DFT results

1. electron-attachment-induced fragmentation of vapor-phase GaF(OH)2 into Ga(OH)2⁻ and neutral F: PBE0-D3(BJ)//ωB97X-D3(BJ) (remark: not checked against measurements) thermochemical threshold energy at 0 K 3.22 eV
2. electron-attachment-induced fragmentation of vapor-phase CoH2Cl into CoHCl⁻ and neutral H: PBE0-D3(BJ)//ωB97X-D3(BJ) (remark: not checked against measurements; a ground state's spin is unsure; a species has a lower, rearranged form) thermochemical threshold energy at 0 K -1.50 eV
3. electron-attachment-induced fragmentation of vapor-phase CoCl2 into CoCl⁻ and neutral Cl: PBE0-D3(BJ)//ωB97X-D3(BJ) (remark: not checked against measurements) thermochemical threshold energy at 0 K 2.79 eV
4. gas-phase EI fragmentation pathway FeBr(CO)4 + e⁻ → Fe(CO)4 + Br⁺ + 2e⁻: PBE0-D3(BJ)//ωB97X-D3(BJ) (remark: not checked against measurements; a ground state's spin is unsure) thermochemical threshold energy at 0 K 14.40 eV
5. gas-phase ion-pair formation e⁻ + Ge(NMe2)3 → Ge(NMe2)2⁺ + NMe2⁻ + e⁻: B2GP-PLYP-D3(BJ)//ωB97X-D3(BJ) (remark: not checked against measurements) thermochemical threshold energy at 0 K 7.94 eV
6. gas-phase dissociative electron attachment e⁻ + i-Si4H10 → Si(SiH3)3 + H⁻: B2GP-PLYP-D3(BJ)//ωB97X-D3(BJ) (remark: not checked against measurements) thermochemical threshold energy at 0 K 2.97 eV
7. the gas-phase dissociative ionization e⁻ + CBrI2 → CI2 + Br⁺ + 2 e⁻: r2SCAN-D4//ωB97X-D3(BJ) (remark: not checked against measurements) thermochemical threshold energy at 0 K 14.38 eV
8. gas-phase dissociative ionization e⁻ + Rh(EtCp)(C2H4)2 → Rh(C2H4)2 + EtCp⁺ + 2 e⁻: PBE0-D3(BJ)//ωB97X-D3(BJ) (remark: not checked against measurements; a ground state's spin is unsure) thermochemical threshold energy at 0 K 11.17 eV
9. ion-pair production in the gas phase (e + MnBr(CO)4 → CO⁺ + MnBr(CO)3⁻ + e): B2GP-PLYP-D3(BJ)//ωB97X-D3(BJ) (remark: not checked against measurements; the double hybrid and the other functionals disagree; spin-contaminated) thermochemical threshold energy at 0 K 13.85 eV
10. gas-phase ion-pair formation e⁻ + TaCl2(OEt) → TaCl2⁻ + OEt⁺ (rearranged) + e⁻: PBE0-D3(BJ)//ωB97X-D3(BJ) (remark: not checked against measurements; a ground state's spin is unsure) thermochemical threshold energy at 0 K 9.90 eV
11. dipolar dissociation (DD) channel e⁻ + TaHCl3 → Cl⁻ + [TaHCl2]⁺ + e⁻ (gas phase): B2GP-PLYP-D3(BJ)//ωB97X-D3(BJ) (remark: not checked against measurements) thermochemical threshold energy at 0 K 8.88 eV
12. the gas-phase dissociative ionization e⁻ + CoF(CO)2 → Co(CO)2 + F⁺ + 2 e⁻: PBE0-D3(BJ)//ωB97X-D3(BJ) (remark: not checked against measurements; the double hybrid and the other functionals disagree) thermochemical threshold energy at 0 K 22.02 eV
13. the gas-phase dissociative ionization e⁻ + YBr2(NH2) → YBr2 + NH2⁺ + 2 e⁻: ωB97M-V//ωB97X-D3(BJ) (remark: not checked against measurements) thermochemical threshold energy at 0 K 15.51 eV
14. gas-phase dissociative ionization e⁻ + cyclohexene → C6H9 (SMILES [CH]1C=CCCC1) + H⁺ + 2 e⁻: r2SCAN-D4//ωB97X-D3(BJ) thermochemical threshold energy at 0 K 16.85 eV
15. TiF3⁺ formation from gas-phase TiF4 (e⁻ + TiF4 → TiF3⁺ + F + 2e⁻): PBE0-D3(BJ)//ωB97X-D3(BJ) (remark: not checked against measurements) thermochemical threshold energy at 0 K 14.96 eV
16. gas-phase ion-pair formation e⁻ + Te(OH)(OMe) → Te(OH)⁻ + OCH3⁺ (rearranged) + e⁻: ωB97M-V//ωB97X-D3(BJ) (remark: not checked against measurements) thermochemical threshold energy at 0 K 7.68 eV
17. dissociative electron attachment to gas-phase RuHF3 yielding H⁻ and RuF3: r2SCAN-D4//ωB97X-D3(BJ) (remark: not checked against measurements; a ground state's spin is unsure) thermochemical threshold energy at 0 K 1.61 eV
18. gas-phase dissociative electron attachment e⁻ + ZnH(vinyl) → Zn(vinyl) + H⁻: ωB97M-V//ωB97X-D3(BJ) (remark: not checked against measurements) thermochemical threshold energy at 0 K 2.68 eV
19. the gas-phase dissociative ionization e⁻ + Zn(OtBu)2 → Zn(OtBu) + OtBu⁺ (rearranged) + 2 e⁻: B2GP-PLYP-D3(BJ)//ωB97X-D3(BJ) (remark: not checked against measurements) thermochemical threshold energy at 0 K 9.58 eV
20. gas-phase dissociative ionization e⁻ + GaCl2(OPh) → GaCl(OPh)⁺ (rearranged) + Cl + 2 e⁻: B2GP-PLYP-D3(BJ)//ωB97X-D3(BJ) (remark: not checked against measurements) thermochemical threshold energy at 0 K 11.57 eV
21. gas-phase dissociative electron attachment e⁻ + B(vinyl) → B⁻ + C2H3: ωB97M-V//ωB97X-D3(BJ) (remark: not checked against measurements) thermochemical threshold energy at 0 K 4.03 eV
22. dissociative electron attachment to gas-phase YI2(OH) producing YI2⁻ and OH: CCSD(T)//ωB97X-D3(BJ) (remark: not checked against measurements) thermochemical threshold energy at 0 K 3.85 eV
23. gas-phase dissociative ionization e⁻ + BH2(SiMe3) → BH2 + SiMe3⁺ + 2 e⁻: r2SCAN-D4//ωB97X-D3(BJ) (remark: not checked against measurements) thermochemical threshold energy at 0 K 9.73 eV
24. the gas-phase ion-pair formation e⁻ + PhPO3H2 → Ph⁺ + PO(OH)2⁻ + e⁻, parent molecule: phenylphosphonic acid: PBE0-D3(BJ)//ωB97X-D3(BJ) (remark: not checked against measurements) thermochemical threshold energy at 0 K 10.25 eV